DFT results

| formula | space group | functional | remark | mixing energy relative to Ni2AuAgPb4 and Ni2AuCuPb4 in the P2/m structure [meV per atom] |
|---|---|---|---|---|
| monoclinic Ni4Au2CuAgPb8 | #12 | DFT-HSE06 | doubtful: it includes the strain energy of another functional's geometry | 3.108 |